crystal	space group	functional	result	experiment
palladium selenite	#11	vdW-DF-cx	volumetric mass density 5.17 g/cm3; energy above the convex hull of competing phases 4 meV/atom	-
Zn₂InO₄	#2	r²SCAN	volumetric mass density 5.66 g/cm3; energy above the convex hull of competing phases 76 meV/atom; E_coh 3.91 eV per atom	-
BaSc2O4	Pnma	r²SCAN	volumetric mass density 5.17 g/cm3; energy above the convex hull of competing phases 51 meV/atom; E_coh 6.60 eV per atom	-
Nb₇Ge	#63	r²SCAN	volumetric mass density 8.38 g/cm3; energy above the convex hull of competing phases 63 meV/atom; E_coh 6.24 eV per atom; DOS at the Fermi level 0.85 per eV per atom	-
Zr₁₂Ti₃CrRu₈O₄	#166	r²SCAN	volumetric mass density 8.06 g/cm3; energy above the convex hull of competing phases 60 meV/atom; E_coh 6.49 eV per atom; DOS at the Fermi level 0.61 per eV per atom	-
LiSbSe₂	#15	r2SCAN+rVV10	volumetric mass density 5.05 g/cm3; E_coh 3.17 eV per atom; DOS at the Fermi level 0.02 per eV per atom	-
MnCo2As2	I4/mmm	r2SCAN+rVV10	volumetric mass density 7.04 g/cm3; E_coh 4.09 eV per atom; DOS at the Fermi level 0.49 per eV per atom	-
Rh2MnAl	P4/mmm	r²SCAN	volumetric mass density 8.77 g/cm3; energy above the convex hull of competing phases 15 meV/atom; E_coh 5.26 eV per atom; DOS at the Fermi level 0.43 per eV per atom	-
InTa₂N₂	#38	r²SCAN	volumetric mass density 11.78 g/cm3; energy above the convex hull of competing phases 53 meV/atom; E_coh 6.61 eV per atom; DOS at the Fermi level 0.17 per eV per atom	-
MoPO₄	#63	r2SCAN+U	volumetric mass density 4.46 g/cm3; energy above the convex hull of competing phases -93 meV/atom	-
MgFe₅As₆	#11	r²SCAN	volumetric mass density 6.75 g/cm3; energy above the convex hull of competing phases 119 meV/atom; E_coh 3.61 eV per atom; DOS at the Fermi level 0.48 per eV per atom	-
h-scandium nitride	#194	r²SCAN	volumetric mass density 3.66 g/cm3; E_coh 6.47 eV per atom	ScN (cubic, Fm-3m): density = 4.21 g/cm³ (theoretical (fully dense) density); ScN (rock-salt, Fm-3m): cohesive energy = 6.7 eV per atom
Ag₂Ta₂Se₅	#14	r2SCAN+rVV10	volumetric mass density 7.88 g/cm3; energy above the convex hull of competing phases 18 meV/atom; E_coh 4.71 eV per atom; DOS at the Fermi level 0.32 per eV per atom	-
RuRe₂O₆	#150	r²SCAN	volumetric mass density 10.13 g/cm3; energy above the convex hull of competing phases 62 meV/atom; E_coh 5.78 eV per atom; DOS at the Fermi level 0.31 per eV per atom	-
Na₄Cu₂Co₂O₅	#136	r2SCAN+U	volumetric mass density 3.97 g/cm3; energy above the convex hull of competing phases 222 meV/atom	-
Ac₄Mn₃PdO₁₂	#148	r2SCAN+U	volumetric mass density 8.87 g/cm3; energy above the convex hull of competing phases 27 meV/atom	-